Simulation summary

crystal, space group, case, functional, remark, result
pristine Mo(110) against AlN(0001) whose top-layer Al atoms carry NH2 (75%) or NH3 (25%), -, "initial uptake of MoO2Cl2 after the inhibitor butylphosphonic acid (100 Pa; a layer with a one-molecule gap in each cell wherever it stays), precursor gas at 10 Pa", transition-state theory on r²SCAN+rVV10 (no better than guessing on published processes), "this method missed its lab check on sticking probabilities; first steps on ideal surfaces, not a film's selectivity; the limits are for a further step that takes 1 s or no time; this approach missed its lab check on selectivity", lower bound on log10(r_uptake on Mo(110) / r_uptake on AlN) at 250 °C -5.9; upper end of the range of log10(rate on Mo(110) / rate on AlN) for uptake at 250 °C -2.6
Al, Fm-3m, "Ru-F pair (Ru on Al's site and F off-centre on a vacant Al site), 108-site supercell, 3.44 Å apart, on lattice sites 4.88 Å apart, sharing 2 host neighbours, F beside 3 Al", r²SCAN, this method missed its lab check on indium's pairs in Cu and Ag; may include binding to the vacancy beside F; may not be converged with the k-mesh, E_b (positive if bound) 0.107 eV
clean GaP(001)-2×4 with mixed dimers, -, "reaction P2(g) → P2* (adsorption of a growth species), simulation cell of area 2.36 nm²", HSE06-D3(BJ)//r²SCAN+rVV10, "a bond of the slab itself opens; its k-points omit Γ, so the gap may be too wide", "computed gap of the thin slab with its surface states (before adsorption) 1.93 eV; highest occupied level of the slab (before adsorption, relative to vacuum) -5.06 eV; lowest unoccupied level of the slab (before adsorption, relative to vacuum) -3.12 eV; computed gap of the thin slab with its surface states (with the molecule adsorbed) 1.79 eV; highest occupied level of the slab (with the molecule adsorbed, relative to vacuum) -5.13 eV; lowest unoccupied level of the slab (with the molecule adsorbed, relative to vacuum) -3.34 eV"
the gas-phase dissociative electron attachment e⁻ + TiF4(OH2) → TiF3(OH2)⁻ (as loosely held pieces) + F, -, -, PBE0-D3(BJ)//ωB97X-D3(BJ), not checked against measurements; a ground state's spin is unsure, thermochemical threshold E_th(0 K) 4.58 eV
•N≡Ga3 center near the interface of Al2O3 on GaN(0001), -, "1.0 Å into the GaN from interface 2, the N face, (000-1), of GaN against Al2O3, total charge 0, reaction: N• + H2 → N-H + H", HISS, one path at one site in one model; not checked against measurements, "transition-state energy, E_TS, with the bare neutral dangling bond and H2 in the gas phase as the energy zero 0.52 eV; relative energy of the final state (zero: separated neutral dangling bond and H2 gas molecule) 0.01 eV; reaction energy at infinite separation of reactants and products -0.30 eV"
monoclinic InGaZnO4, "P2/m, no. 10", "Mn atom occupying a Ga lattice site (Mn_Ga), Ga and Zn ordered in rows, charge +1, spin 3/2, about Cs symmetry, nucleus: O with 1 Mn at 1.78 Å and 2 Zn at 2.04 Å, 1.78 Å from the atom with the most spin", HSE, -, isotropic part of the ¹⁷O hyperfine tensor -2.23 MHz; ¹⁷O anisotropic HFCC A_aniso (A∥ = A_iso + 2A_aniso) 9.12 MHz; ¹⁷O quadrupolar coupling constant C_Q -7.16 MHz; η_Q 0.54; N↑ − N↓ in the atom's Voronoi cell -0.018 electrons; net p-electron spin within the atom's projector augmented-wave sphere -0.031 electrons
gas-phase reaction ZnH(NMe2) → ZnH + NMe2, -, -, PBE0-D3(BJ), not checked against measurements, BDE_298 274.8 kJ mol⁻¹; reaction entropy at 298 K and 1 bar 160 J/(mol K)
amorphous In-Ga-Zn-O (In:Ga:Zn = 3:1:2), -, "O vacancy (charge +1; the missing O was bonded to 2 In and 1 Ga; nearest metals Ga at 1.7 Å, In at 2.1 Å, In at 2.4 Å, Ga at 3.4 Å and Zn at 3.5 Å)", HSE06 on r²SCAN geometries, not checked against measurements; a learned potential made the glass; this form is never the stable one in HSE06, "square root of the second central moment of the full EPR spectrum due to In, Ga and H hyperfine interactions 118.7 mT; rms EPR linewidth ΔB_rms (whole pattern, In, Ga and H hyperfine structure, top-contributing nucleus left out) 72.2 mT; PR_spin (fraction of cell, ≈170 atoms) 0.041"
Cl atom loss on electron ionization of gaseous MoH2Cl leaving a rearranged MoH2⁺ cation and 2 free electrons, -, -, PBE0-D3(BJ)//ωB97X-D3(BJ), not checked against measurements, thermochemical threshold E_th(0 K) 11.03 eV
reaction Mo((CH3)3CN)2(N(CH3)2)(NH2)* → Mo((CH3)3CN)2(N(CH3)2)(NH)* + H* on Mo/N-terminated β-Mo2N(001), -, -, rev-vdW-DF2, this method puts whole depositions too far uphill; the program warned about an electronic state, reaction energy for separately adsorbed reactants and products 0.28 eV
tetragonal P42/nmc Hf0.5Zr0.5O2 with Ga substituting 3.12% of the cation sites and F substituting 1.56% of the anion sites, -, "fully relaxed Zr16Hf15GaO63F supercell, one special quasi-random structure", r²SCAN, not checked against measurements; the tetragonal cell has distorted in this method, computed electronic band gap (counting any defect levels) 4.72 eV
polar orthorhombic (Pca21) HfO2 with Sc on 3.12% of the cation sites and Ta on 3.12% of the cation sites, -, "stress-free, one quasi-random Hf30ScTaO64 cell", GGA-PBEsol, not checked against measurements, computed electronic band gap (counting any defect levels) 3.72 eV
reaction Rh(Me-amd)(CO)2(g) + 5/2 O3(g) → Rh(s) + CH3NC(CH3)NCH2(g) + 2 CO2(g) + 5/2 O2(g) + 1/2 H2O(g), -, "Me-amd: N,N'-dimethylacetamidinate", optB88-vdW//rev-vdW-DF2, "this method missed its lab check, putting depositions too far uphill", electronic reaction energy ΔE_r -8.45 eV; Gibbs free energy change at 200 °C for gaseous reactants and products each at 1 bar -10.01 eV; Gibbs free energy change at 300 °C for gaseous reactants and products each at 1 bar -10.33 eV; Gibbs free energy change at 400 °C for gaseous reactants and products each at 1 bar -10.64 eV
amorphous Al2O3 with 7.2 OH per nm², -, "reaction acetone → acetone* (bound by its C and its O), 1.11 nm² cell, gas at 10 Pa", transition-state theory on HSE06-D3(BJ)//r²SCAN+rVV10, r2SCAN+rVV10 missed its lab check on sticking probabilities; a lower path may exist; includes a surface proton's move; one patch of a glass that a learned potential made; the slab has a lower form, "k_B T² d ln k/dT for the reaction from the adsorbed state at 250 °C 1.15 eV; log10 of the first-order rate constant for reaction of the adsorbed species, in s⁻¹, at 250 °C 0.9; log10 of the one-way (forward) rate per site in s⁻¹ at 250 °C, with no reverse reaction -3.1"
lanthanum-doped wurtzite AlN (16.7% of cation sites) with dopants only in alternate basal planes, -, fully relaxed Al40La8N48 supercell, HSE, -, "static relative permittivity ε_r normal to c at constant strain 11.20; ε_zz (static, z ∥ c) at constant strain 11.36"
an isolated pair of neutral Cl and Ni atoms, -, "lowest electronic state found, relative to the separate atoms", scalar-relativistic Hartree-Fock, not checked against measurements, pair interaction energy at an interatomic distance of 1.8 Å -0.509 eV